KBiF4 (I41/amd); HSE12s; Debye temperature (elastic) 291.6 K
tetragonal BiAuF4 (No. 141); vdW-DF (remark: doubtful); direction-averaged hole mass mh (harmonic mean) 7.001 m0
trigonal Hg3Pb3Se5Te (No. 156); r²SCAN; ρ_calc 6.815 g/cc; average nearest-neighbor distance ⟨dNN⟩ 2.783 angstrom; a 4.448 angstrom; c 24.83 angstrom; average distance from the Pb site to its 4 nearest neighbors 3.003 angstrom
YScCu2 (P4/mmm); GGA-PBEsol; ΔHf -0.24 eV per atom
tetragonal Al2GaInSb4 (No. 115), at 2 GPa; r²SCAN; volume change -3.475 %
tetragonal rhodium monoboride (RhB) (No. 139); MS-B86bl; average volume per atom 11.9 Å3/atom
Sc3RbCu2O6 (C2/m); GGA-PBEsol (remark: doubtful: it relaxed to a cell whose proportions differ from the given one's by over 8%); direction-averaged hole mass mh (harmonic mean) 2.075 m0; highest Γ-point phonon frequency of the simulation cell 661.8 cm⁻¹; median ħω of optical transitions 6.359 eV; energy of mixing ΔE_mix (reference states: ScCuO2 and ScRbO2, both in space group R-3m) 131.2 meV per atom
orthorhombic Al2Co3Ge (No. 65), in the unit cell of Co3Ga2Ge; GGA-PBEsol (remark: without LO-TO splitting); maximum zone-center phonon frequency (no LO-TO splitting) 367 cm⁻¹
SnZnS2 (R3m); LDA (VWN); electron band mass 0.45 m0
trigonal ScLi2O2F (No. 164); PET-OMAD-S (machine-learned potential); lowest zone-centre optic mode frequency (negative when imaginary) 123.6 cm⁻¹
hexagonal SnPdZr (No. 194); PET-OMAD-S (machine-learned potential); lowest zone-centre optic mode frequency (negative when imaginary) 46.60 cm⁻¹
orthorhombic Ag4ScY (No. 65); optB88-vdW (remark: doubtful: it includes the strain energy of another functional's geometry); ΔHf -0.35 eV per atom